rhombohedral ZnGaPS (R3m, #160), (11-20) surface plane
functional: r²SCAN+rVV10
electron affinity by the slab's functional: 3.53 eV
ionisation energy by the slab's functional: 5.77 eV